crystal & space group & theory & result \\
\hline
BaGa2MoS6 & P21 & DFT-r2SCAN & E$_{hull}$ (compound itself excluded from the hull) 59 meV/atom; atomisation energy per atom 4.32 eV atom⁻¹ \\
IrCr$_{2}$Se$_{5}$ & C2/c, monoclinic & r2SCAN+rVV10 & maximum local magnetic moment 2.74 Bohr magnetons; magnetization 0.38 T; absolute DOS spin polarization at E$_{F}$ 9 %; energy gain of the FM state over the most stable alternative spin configuration 31 meV per magnetic atom \\
Ti2Ge2O5 & P-4m2 & r2SCAN+U & net magnetic moment μ 0.00 μB/atom \\
AuKSe$_{2}$ & P4/mbm, tetragonal & r2SCAN+rVV10 & incompressibility 28 GPa \\